Relaxed structures from a DFT study of interstitial H in amorphous SnO2

They can include metastable forms and reference structures, such as a clean host or a free molecule. Learned potentials proposed many of the starting structures, and made any amorphous part.

A periodic cell (1 H, 104 O and 52 Sn atoms, charge -1), relaxed in r2SCAN:
157
Lattice="12.6305 0 0 0 12.6305 0 0 0 12.6305" pbc="T T T"
Sn 12.045 4.62 0.121
Sn 8.575 5.964 0.1
Sn 2.365 12.375 0.055
O 1.136 1.394 0.199
Sn 4.396 6.476 0.179
O 9.779 7.875 0.238
O 3.844 1.167 0.329
Sn 2.724 2.949 0.352
O 0.567 11.244 0.43
O 6.254 11.812 0.416
Sn 5.797 1.067 0.935
Sn 1.107 7.743 0.85
Sn 8.872 12.046 0.85
O 6.765 5.48 0.952
O 1.127 4.065 1.051
O 12.227 6.395 1.146
O 5.837 3.064 1.209
O 3.682 4.776 1.167
O 2.319 9.339 1.267
O 5.03 9.716 1.353
O 11.332 3.619 1.724
O 9.614 5.8 1.762
O 7.993 10.496 1.776
O 7.732 0.733 1.999
O 4.784 7.121 1.988
Sn 10.747 7.513 2.027
O 12.315 8.857 2.015
O 2.448 11.929 2.122
O 2.587 2.32 2.326
O 2.222 7.038 2.318
O 10.289 11.731 2.328
Sn 0.994 10.47 2.392
O 8.486 3.564 2.479
Sn 6.08 11.006 2.455
O 5.068 0.186 2.703
Sn 0.597 3.048 2.744
Sn 6.635 4.347 2.655
Sn 3.728 8.697 2.715
O 9.207 8.478 2.905
O 0.347 1.145 3.135
Sn 3.212 5.535 3.074
Sn 10.27 4.458 3.242
Sn 3.15 0.739 3.374
O 10.247 1.795 3.488
Sn 9.188 10.425 3.522
Sn 8.333 1.896 3.659
Sn 11.344 0.223 3.833
O 5.027 4.915 3.77
O 2.122 9.375 3.838
O 2.011 4.18 3.893
O 7.415 6.015 3.895
O 10.586 6.494 3.93
O 4.993 9.94 3.887
O 6.505 2.595 3.99
O 12.558 11.163 3.99
O 12.105 4.035 4.122
O 7.35 11.053 4.118
O 3.92 7.272 4.383
Sn 8.859 7.365 4.668
O 4.018 1.929 4.805
O 1.365 6.528 4.762
O 9.339 4.03 4.927
Sn 5.727 6.566 4.851
O 9.918 11.734 4.941
O 2.389 12.318 4.933
O 6.9 8.189 5.248
O 9.335 9.295 5.235
Sn 0.803 4.804 5.507
Sn 1.747 8.291 5.527
O 8.002 1.177 5.565
Sn 6.328 10.133 5.574
O 5.454 12.114 5.584
O 12.023 0.576 5.745
Sn 5.936 1.47 5.734
Sn 0.589 11.624 5.997
O 1.19 2.768 6.107
Sn 3.641 11.567 6.343
O 8.918 6.378 6.446
O 0.02 8.176 6.435
O 1.958 10.22 6.359
Sn 3.217 2.761 6.527
O 2.755 4.771 6.521
O 5.3 3.1 6.742
Sn 10.016 4.495 6.737
O 5.546 5.863 6.697
Sn 9.69 10.672 6.749
O 11.978 4.847 6.841
O 4.763 9.865 6.79
O 10.534 2.473 7.049
O 2.998 7.848 7.044
O 11.722 10.686 7.008
O 3.803 0.839 7.13
O 7.603 10.589 7.152
Sn 12.48 1.838 7.3
O 8.206 3.58 7.396
Sn 8.798 1.543 7.496
O 1.119 0.234 7.646
O 9.998 8.743 7.634
Sn 3.714 6.117 7.695
O 6.833 1.13 7.807
Sn 6.417 4.302 8.012
O 9.668 12.363 7.989
Sn 11.974 8.921 8.089
Sn 8.789 7.203 8.302
O 3.207 11.232 8.322
O 2.615 2.569 8.531
Sn 3.75 9.284 8.546
O 9.983 5.447 8.621
O 4.551 4.638 8.793
Sn 2.856 0.488 8.927
O 7.264 8.401 8.908
O 7.25 5.893 8.978
O 4.623 7.471 8.954
O 12.459 7.211 9.097
O 12.354 2.34 9.176
Sn 7.144 10.41 9.22
O 2.329 5.741 9.292
O 2.085 8.814 9.482
O 9.22 1.679 9.651
O 5.214 10.142 9.734
O 9.12 10.287 9.659
Sn 6.34 1.212 9.782
O 6.541 3.23 9.772
O 11.622 9.919 9.751
Sn 2.994 3.934 9.908
O 4.499 0.76 9.976
O 7.516 12.246 10.013
Sn 11.112 6.118 10.095
O 9.814 7.638 10.068
Sn 6.163 7.19 10.207
Sn 9.72 12.182 10.212
Sn 1.437 7.198 10.397
O 1.828 0.397 10.613
H 1.729 10.772 10.57
O 11.688 12.476 10.732
Sn 0.248 1.615 10.944
O 0.138 5.608 11.096
O 1.606 3.284 11.176
Sn 0.181 10.536 11.156
O 5.421 5.589 11.297
O 7.156 9.832 11.34
Sn 9.453 2.632 11.375
Sn 9.023 9.029 11.405
O 4.119 3.41 11.495
O 7.708 7.256 11.51
O 11.401 2.868 11.712
O 10.282 5.24 11.731
O 4.975 8.11 11.666
O 0.38 8.459 11.728
O 6.603 1.705 11.782
Sn 6.117 3.725 11.828
O 3.532 11.061 11.802
O 8.149 3.99 11.953
Sn 5.248 10.147 11.987
O 9.348 0.774 12.089
O 2.471 6.81 12.134
O 9.746 10.857 12.072

A periodic cell (1 H, 104 O and 52 Sn atoms, charge -1), relaxed in HSE06:
157
Lattice="12.6305 0 0 0 12.6305 0 0 0 12.6305" pbc="T T T"
Sn 12.029 4.628 0.122
Sn 8.578 5.959 0.099
Sn 4.375 6.461 0.138
Sn 2.367 12.368 0.06
O 1.146 1.378 0.171
O 9.757 7.888 0.244
O 3.837 1.171 0.333
Sn 2.709 2.935 0.335
O 0.591 11.223 0.43
O 6.211 11.799 0.436
Sn 5.789 1.06 0.927
Sn 1.109 7.739 0.866
Sn 8.883 12.048 0.87
O 1.108 4.036 1.027
O 6.803 5.484 0.969
O 3.67 4.758 1.128
O 12.216 6.41 1.125
O 5.871 3.059 1.186
O 2.327 9.321 1.303
O 5.047 9.672 1.358
O 11.331 3.649 1.734
O 9.623 5.809 1.754
O 7.98 10.524 1.796
O 4.723 7.087 1.947
O 7.731 0.741 1.983
Sn 10.742 7.525 2.017
O 12.323 8.856 2.014
O 2.432 11.94 2.125
O 2.573 2.312 2.323
O 2.186 7.011 2.342
O 10.275 11.732 2.345
Sn 1.009 10.459 2.407
Sn 6.059 10.996 2.448
O 8.501 3.575 2.516
Sn 6.658 4.346 2.637
O 5.058 0.181 2.693
Sn 0.603 3.068 2.743
Sn 3.724 8.673 2.732
O 9.236 8.506 2.92
Sn 3.255 5.53 3.019
O 0.313 1.178 3.119
Sn 10.283 4.488 3.252
Sn 3.154 0.742 3.372
O 10.227 1.777 3.502
Sn 9.166 10.436 3.536
Sn 8.325 1.888 3.645
O 5.061 4.918 3.729
Sn 11.345 0.228 3.831
O 2.025 4.224 3.865
O 7.43 6.03 3.907
O 10.574 6.516 3.913
O 2.117 9.347 3.855
O 4.982 9.934 3.876
O 6.506 2.582 3.972
O 12.572 11.183 3.982
O 12.13 4.066 4.107
O 7.324 11.043 4.12
O 3.95 7.24 4.349
Sn 8.858 7.378 4.671
O 4.019 1.925 4.812
O 1.345 6.549 4.835
O 9.382 4.062 4.942
Sn 5.741 6.551 4.851
O 9.919 11.726 4.941
O 2.398 12.32 4.922
O 6.881 8.189 5.246
O 9.298 9.305 5.246
Sn 0.824 4.803 5.503
O 7.997 1.207 5.565
Sn 1.725 8.306 5.562
Sn 6.316 10.129 5.576
O 5.45 12.125 5.599
O 12.028 0.585 5.735
Sn 5.941 1.474 5.717
Sn 0.575 11.632 6.001
O 1.206 2.771 6.103
O 1.946 10.244 6.344
Sn 3.632 11.578 6.34
Sn 3.226 2.756 6.533
O 2.761 4.758 6.54
O 8.946 6.405 6.451
O 0.014 8.22 6.479
O 5.308 3.082 6.744
O 5.536 5.838 6.68
Sn 9.673 10.683 6.746
Sn 10.032 4.5 6.751
O 11.995 4.801 6.832
O 4.747 9.879 6.774
O 3.011 7.849 7.041
O 11.702 10.704 7.012
O 3.778 0.836 7.128
O 10.533 2.471 7.07
O 7.588 10.575 7.161
Sn 12.486 1.853 7.285
O 8.219 3.59 7.411
Sn 8.799 1.548 7.5
O 1.112 0.242 7.627
O 9.981 8.772 7.65
Sn 3.72 6.117 7.694
O 6.845 1.146 7.81
Sn 6.419 4.291 8.012
O 9.635 12.358 7.989
Sn 11.94 8.947 8.11
Sn 8.796 7.208 8.304
O 3.205 11.226 8.312
O 2.63 2.566 8.528
Sn 3.769 9.282 8.543
O 10.009 5.481 8.616
O 4.556 4.638 8.787
Sn 2.844 0.479 8.917
O 4.658 7.469 8.926
O 7.285 8.397 8.933
O 7.249 5.895 8.953
O 12.455 7.246 9.125
O 12.374 2.314 9.164
Sn 7.147 10.404 9.228
O 2.354 5.746 9.314
O 2.141 8.796 9.511
O 9.233 1.663 9.665
O 5.222 10.136 9.726
O 9.113 10.296 9.69
Sn 6.328 1.197 9.768
O 6.533 3.213 9.764
O 11.635 9.935 9.771
O 4.492 0.755 9.943
Sn 2.998 3.926 9.898
O 7.506 12.241 10.001
Sn 11.11 6.146 10.109
O 9.813 7.655 10.072
Sn 6.175 7.176 10.198
Sn 9.709 12.182 10.226
Sn 1.44 7.201 10.401
O 1.818 0.383 10.595
H 1.739 10.762 10.564
O 11.67 12.479 10.752
Sn 0.247 1.605 10.933
O 0.125 5.615 11.097
O 1.617 3.267 11.159
Sn 0.204 10.529 11.166
O 5.453 5.575 11.31
O 7.139 9.823 11.347
Sn 9.458 2.611 11.381
Sn 9.002 9.031 11.415
O 4.117 3.416 11.485
O 7.717 7.24 11.5
O 4.98 8.089 11.646
O 11.396 2.873 11.707
O 10.279 5.257 11.731
O 0.411 8.466 11.741
O 6.572 1.683 11.766
Sn 6.12 3.697 11.806
O 3.542 11.056 11.833
O 8.156 3.967 11.939
Sn 5.24 10.123 11.999
O 9.329 0.769 12.1
O 2.463 6.814 12.138
O 9.707 10.859 12.086

A periodic cell (1 H, 104 O and 52 Sn atoms, charge -1), relaxed in r2SCAN:
157
Lattice="12.6305 0 0 0 12.6305 0 0 0 12.6305" pbc="T T T"
Sn 8.612 5.957 0.019
O 1.232 1.33 0.145
Sn 12.122 4.619 0.065
Sn 4.532 6.461 0.149
O 9.885 7.914 0.146
Sn 2.441 12.292 0.055
O 3.883 1.12 0.328
Sn 2.758 2.89 0.32
O 0.652 11.233 0.325
O 6.255 11.795 0.436
Sn 1.217 7.746 0.811
O 6.771 5.566 0.947
Sn 8.896 12.138 0.885
Sn 5.828 1.063 0.964
O 1.191 4.031 1.007
O 12.275 6.45 1.034
O 3.746 4.754 1.093
O 5.878 3.075 1.18
O 2.383 9.35 1.393
O 5.122 9.621 1.381
O 11.401 3.677 1.703
O 9.665 5.827 1.671
O 8.026 10.574 1.815
Sn 10.787 7.547 1.944
O 12.364 8.894 1.947
O 7.734 0.786 2.019
O 4.716 7.071 2.014
O 2.411 11.908 2.143
O 2.631 2.307 2.329
O 10.326 11.76 2.34
O 2.15 7.008 2.401
O 8.536 3.609 2.46
Sn 1.026 10.419 2.515
Sn 6.083 10.972 2.478
Sn 6.682 4.37 2.598
O 5.062 0.154 2.713
Sn 0.649 3.066 2.724
Sn 3.708 8.651 2.831
O 9.281 8.517 2.886
Sn 3.318 5.529 2.953
O 0.371 1.159 3.105
Sn 10.324 4.501 3.202
Sn 3.135 0.712 3.399
O 10.27 1.81 3.426
Sn 9.196 10.454 3.544
Sn 8.374 1.967 3.687
O 5.093 4.896 3.734
Sn 11.365 0.253 3.834
O 2.061 4.267 3.82
O 7.473 6.036 3.875
O 10.616 6.5 3.862
O 4.94 9.927 3.923
O 6.532 2.616 3.968
O 2.073 9.314 3.966
O 12.156 4.039 4.11
O 12.539 11.171 4.051
O 7.321 10.989 4.154
O 3.934 7.202 4.426
Sn 8.903 7.389 4.636
O 4.05 1.878 4.817
Sn 5.771 6.54 4.833
O 9.406 4.009 4.894
O 1.148 6.586 4.943
O 9.921 11.756 4.96
O 2.372 12.295 4.953
O 6.903 8.181 5.258
O 9.361 9.301 5.25
Sn 0.906 4.744 5.48
O 7.991 1.17 5.557
Sn 6.268 10.104 5.617
O 5.408 12.073 5.607
O 12.012 0.672 5.74
Sn 5.941 1.428 5.687
Sn 1.554 8.33 5.692
O 1.327 2.682 5.965
Sn 0.503 11.7 6.096
O 9.019 6.365 6.396
O 1.851 10.278 6.433
Sn 3.586 11.526 6.392
Sn 3.271 2.723 6.548
O 2.788 4.748 6.514
O 12.481 8.365 6.615
O 5.316 3.062 6.72
Sn 10.05 4.425 6.726
O 5.567 5.826 6.668
Sn 9.636 10.707 6.78
O 12.119 4.35 6.869
O 4.704 9.855 6.88
O 10.46 2.424 7.056
O 3.786 0.776 7.191
Sn 12.48 2.062 7.244
O 2.855 7.86 7.181
O 7.559 10.59 7.153
O 11.628 10.848 7.223
O 8.191 3.587 7.362
Sn 8.726 1.55 7.513
O 1.077 0.338 7.661
Sn 3.737 6.127 7.657
O 9.973 8.81 7.712
O 6.764 1.109 7.803
Sn 6.409 4.289 7.99
O 9.549 12.41 8.002
Sn 8.856 7.156 8.258
Sn 11.888 9.101 8.344
O 3.06 11.174 8.421
O 2.599 2.588 8.53
O 10.195 5.457 8.51
Sn 3.748 9.233 8.721
O 4.544 4.623 8.753
Sn 2.764 0.5 8.944
O 7.338 5.844 8.934
O 4.774 7.441 8.86
O 7.344 8.383 8.876
H 1.498 10.716 8.891
O 12.357 2.327 9.183
O 0.02 7.412 9.222
Sn 7.163 10.39 9.225
O 2.375 5.824 9.286
O 0.793 10.192 9.343
O 9.136 10.42 9.573
O 9.217 1.757 9.669
O 6.515 3.192 9.735
Sn 6.217 1.188 9.768
O 5.245 10.181 9.764
Sn 2.964 3.998 9.895
O 4.366 0.766 10.041
Sn 11.307 6.124 10.036
O 9.831 7.476 10.018
O 7.43 12.266 10.033
Sn 6.275 7.164 10.168
Sn 1.84 7.593 10.292
Sn 9.576 12.322 10.252
O 11.228 9.543 10.39
O 1.659 0.034 10.585
O 11.617 12.458 10.671
Sn 0.269 1.548 10.924
O 1.642 3.168 11.12
O 0.236 5.567 11.085
O 5.488 5.56 11.236
Sn 12.619 10.646 11.192
Sn 9.284 9.107 11.266
O 7.27 9.79 11.294
Sn 9.553 2.771 11.358
O 4.111 3.416 11.457
O 7.776 7.26 11.478
O 10.306 5.098 11.604
O 5.064 8.088 11.624
O 0.778 8.688 11.7
O 6.519 1.669 11.758
O 11.495 2.787 11.773
Sn 6.111 3.68 11.773
O 3.557 10.918 11.827
O 8.118 3.991 11.958
Sn 5.361 10.114 12.017
O 9.317 0.91 12.112
O 2.593 6.83 12.121
O 9.684 11.011 12.057

A periodic cell (1 H, 104 O and 52 Sn atoms, charge -1), relaxed in HSE06:
157
Lattice="12.6305 0 0 0 12.6305 0 0 0 12.6305" pbc="T T T"
Sn 8.615 5.947 0.027
O 1.233 1.323 0.12
Sn 12.092 4.631 0.076
Sn 4.481 6.458 0.114
Sn 2.433 12.29 0.056
O 9.871 7.942 0.159
O 3.87 1.126 0.331
Sn 2.739 2.883 0.308
O 0.67 11.227 0.289
O 6.248 11.791 0.446
Sn 1.211 7.767 0.809
Sn 5.815 1.055 0.947
Sn 8.886 12.122 0.898
O 1.162 4.001 0.991
O 6.818 5.547 0.962
O 12.272 6.475 1.019
O 3.723 4.751 1.074
O 5.899 3.066 1.167
O 2.385 9.353 1.416
O 5.128 9.616 1.375
O 11.387 3.701 1.716
O 9.675 5.843 1.673
O 8.011 10.58 1.837
Sn 10.785 7.563 1.939
O 7.728 0.787 2.005
O 4.701 7.066 1.961
O 12.377 8.904 1.954
O 2.381 11.922 2.142
O 2.609 2.292 2.326
O 2.158 7.001 2.375
O 10.295 11.766 2.361
O 8.546 3.62 2.507
Sn 6.071 10.967 2.473
Sn 6.695 4.365 2.588
Sn 1.047 10.407 2.555
O 5.052 0.145 2.693
Sn 0.646 3.073 2.721
Sn 3.718 8.634 2.822
Sn 3.333 5.532 2.93
O 9.313 8.541 2.91
O 0.321 1.182 3.087
Sn 10.332 4.528 3.22
Sn 3.148 0.712 3.393
O 10.244 1.797 3.474
Sn 9.176 10.459 3.561
Sn 8.353 1.945 3.664
O 5.116 4.912 3.697
Sn 11.357 0.253 3.839
O 2.074 4.285 3.803
O 7.484 6.054 3.893
O 10.611 6.524 3.852
O 4.938 9.922 3.905
O 6.528 2.604 3.958
O 2.08 9.28 3.975
O 12.181 4.067 4.093
O 12.551 11.186 4.054
O 7.302 10.99 4.155
O 3.961 7.184 4.379
Sn 8.906 7.393 4.645
O 4.054 1.871 4.824
Sn 5.782 6.533 4.836
O 9.451 4.058 4.921
O 2.391 12.294 4.932
O 1.158 6.584 4.991
O 9.927 11.734 4.969
O 6.877 8.187 5.259
O 9.319 9.303 5.265
Sn 0.926 4.736 5.475
O 7.984 1.194 5.556
Sn 6.263 10.106 5.616
O 5.408 12.082 5.617
O 12.018 0.673 5.736
Sn 5.943 1.432 5.684
Sn 1.56 8.33 5.712
O 1.342 2.685 5.971
Sn 0.491 11.701 6.107
O 9.033 6.392 6.412
O 1.851 10.295 6.402
Sn 3.579 11.536 6.383
O 2.794 4.737 6.533
Sn 3.279 2.717 6.553
O 5.322 3.048 6.728
O 5.554 5.807 6.656
O 12.512 8.373 6.657
O 12.128 4.322 6.85
Sn 10.063 4.426 6.751
Sn 9.629 10.7 6.786
O 4.694 9.873 6.862
O 10.461 2.425 7.085
O 3.77 0.77 7.186
Sn 12.484 2.068 7.232
O 2.892 7.856 7.164
O 7.55 10.572 7.162
O 11.621 10.84 7.215
O 8.201 3.588 7.382
Sn 8.73 1.544 7.511
O 1.083 0.342 7.639
Sn 3.745 6.119 7.668
O 9.978 8.823 7.724
O 6.778 1.123 7.807
Sn 6.414 4.282 7.995
O 9.527 12.396 7.998
Sn 8.863 7.163 8.265
Sn 11.882 9.107 8.361
O 3.051 11.16 8.41
O 2.625 2.582 8.529
O 10.217 5.48 8.511
Sn 3.768 9.229 8.698
O 4.554 4.623 8.758
Sn 2.761 0.492 8.935
O 7.332 5.851 8.918
O 4.788 7.439 8.857
O 7.358 8.377 8.896
H 1.513 10.701 8.896
O 12.386 2.304 9.167
Sn 7.161 10.38 9.23
O 2.4 5.827 9.306
O 0.015 7.425 9.258
O 0.786 10.205 9.341
O 9.123 10.416 9.595
O 9.22 1.729 9.685
O 6.508 3.182 9.735
Sn 6.219 1.181 9.759
O 5.248 10.166 9.751
Sn 2.969 3.99 9.888
O 4.375 0.756 10.004
O 9.84 7.494 10.016
O 7.422 12.258 10.021
Sn 11.3 6.135 10.059
Sn 6.284 7.157 10.173
Sn 1.848 7.624 10.276
Sn 9.566 12.309 10.261
O 11.226 9.566 10.391
O 1.655 0.051 10.565
O 11.6 12.461 10.683
Sn 0.265 1.554 10.916
O 1.656 3.153 11.107
O 0.207 5.523 11.083
Sn 12.621 10.657 11.178
O 5.509 5.558 11.264
Sn 9.276 9.107 11.272
O 7.255 9.778 11.296
Sn 9.536 2.726 11.374
O 4.108 3.429 11.458
O 7.792 7.237 11.47
O 10.298 5.137 11.629
O 5.065 8.079 11.613
O 6.499 1.661 11.747
O 0.791 8.698 11.695
O 11.472 2.796 11.757
Sn 6.113 3.669 11.768
O 3.581 10.94 11.846
O 8.127 3.971 11.939
Sn 5.36 10.101 12.021
O 9.297 0.887 12.127
O 2.574 6.854 12.103
O 9.649 11.008 12.061

A periodic cell (104 O and 52 Sn atoms), relaxed in r2SCAN:
156
Lattice="12.6305 0 0 0 12.6305 0 0 0 12.6305" pbc="T T T"
O 1.07 1.38 0.124
Sn 11.992 4.601 0.115
Sn 8.539 5.954 0.096
Sn 2.299 12.407 0.098
Sn 4.481 6.406 0.216
O 0.699 11.11 0.18
O 3.785 1.144 0.272
Sn 2.687 2.958 0.331
O 9.758 7.894 0.256
O 5.983 11.76 0.352
Sn 5.743 1.046 0.913
Sn 1.124 7.638 0.909
Sn 8.909 12.102 0.872
O 1.094 4.058 1.026
O 6.71 5.522 0.975
O 12.184 6.377 1.134
O 5.834 3.048 1.175
O 3.687 4.722 1.194
O 2.306 9.261 1.308
O 4.966 9.638 1.322
O 11.3 3.612 1.728
O 7.936 10.553 1.729
O 9.581 5.794 1.753
O 7.645 0.704 1.971
Sn 10.711 7.515 2.027
O 12.314 8.823 2.011
O 4.722 7.056 2.054
O 2.363 11.912 2.119
O 2.542 2.285 2.29
O 10.288 11.709 2.32
O 2.161 6.982 2.431
Sn 0.977 10.399 2.402
Sn 6.012 10.971 2.401
O 8.449 3.561 2.486
Sn 6.6 4.332 2.648
O 4.997 0.162 2.675
Sn 0.563 3.054 2.737
Sn 3.696 8.649 2.772
O 9.166 8.492 2.899
O 0.306 1.147 3.104
Sn 3.222 5.485 3.081
Sn 10.236 4.458 3.245
Sn 3.103 0.727 3.379
O 10.183 1.768 3.43
Sn 9.132 10.43 3.509
Sn 8.275 1.876 3.641
Sn 11.309 0.225 3.818
O 5.021 4.892 3.803
O 1.986 4.16 3.888
O 7.407 6.01 3.903
O 10.56 6.505 3.914
O 2.084 9.35 3.871
O 4.954 9.922 3.864
O 6.448 2.564 3.963
O 12.527 11.16 3.963
O 12.078 4.036 4.121
O 7.291 11.036 4.084
O 3.901 7.268 4.462
Sn 8.838 7.377 4.671
O 3.979 1.901 4.81
O 9.327 4.037 4.939
O 1.351 6.512 4.854
Sn 5.724 6.563 4.85
O 9.863 11.752 4.909
O 2.352 12.294 4.92
O 6.881 8.192 5.244
O 9.304 9.308 5.24
Sn 0.786 4.771 5.521
O 7.956 1.181 5.557
Sn 1.681 8.29 5.575
Sn 6.3 10.13 5.566
O 5.407 12.083 5.575
O 11.987 0.602 5.719
Sn 5.896 1.444 5.732
Sn 0.543 11.643 5.977
O 1.181 2.745 6.092
Sn 3.593 11.532 6.338
O 1.895 10.225 6.362
Sn 3.196 2.726 6.536
O 2.734 4.742 6.541
O 8.936 6.413 6.459
O 12.577 8.207 6.457
O 5.265 3.087 6.733
O 5.524 5.866 6.696
Sn 9.65 10.707 6.731
Sn 9.997 4.505 6.751
O 4.713 9.819 6.76
O 11.969 4.787 6.863
O 11.665 10.736 6.975
O 3.772 0.778 7.144
O 10.489 2.478 7.087
O 2.832 7.865 7.216
O 7.565 10.569 7.16
Sn 12.437 1.859 7.286
O 8.173 3.598 7.386
Sn 8.734 1.558 7.494
O 1.087 0.246 7.613
Sn 3.695 6.114 7.669
O 10.027 8.815 7.691
O 6.759 1.109 7.786
Sn 6.388 4.304 8.001
O 9.571 12.381 7.966
Sn 12.009 9.031 8.117
Sn 8.826 7.239 8.317
O 3.136 11.162 8.335
O 2.652 2.514 8.539
O 10.009 5.508 8.632
Sn 3.794 9.267 8.554
O 4.531 4.652 8.787
Sn 2.767 0.43 8.922
O 4.64 7.457 8.934
O 7.269 8.395 8.904
O 7.264 5.884 8.962
O 12.512 2.448 9.132
O 12.517 7.32 9.175
Sn 7.176 10.387 9.242
O 2.32 5.715 9.277
O 9.057 1.738 9.631
O 12.469 10.243 9.603
Sn 6.234 1.17 9.75
O 6.455 3.188 9.739
O 5.206 10.168 9.749
O 9.19 10.313 9.686
Sn 2.992 3.9 9.889
O 2.339 8.866 9.906
O 4.392 0.669 10.02
O 7.455 12.233 10.001
Sn 11.133 6.182 10.111
O 9.877 7.736 10.089
Sn 6.18 7.152 10.194
Sn 9.615 12.258 10.226
Sn 1.491 7.081 10.461
O 11.45 0.138 10.575
O 1.623 12.628 10.557
Sn 0.169 1.554 10.883
Sn 1.177 10.231 11.029
O 1.623 3.187 11.134
O 0.137 5.574 11.096
Sn 9.45 2.665 11.332
O 5.454 5.553 11.285
O 7.121 9.806 11.328
O 4.098 3.42 11.498
O 7.73 7.248 11.482
Sn 9.009 9.077 11.462
O 6.507 1.653 11.745
O 11.388 2.909 11.668
O 10.259 5.275 11.715
O 4.978 8.05 11.664
O 3.213 10.841 11.742
Sn 6.103 3.67 11.779
O 0.523 8.392 11.753
O 8.116 3.994 11.938
Sn 5.15 10.088 11.947
O 9.223 0.86 12.115
O 9.659 10.935 12.071
O 2.519 6.693 12.202
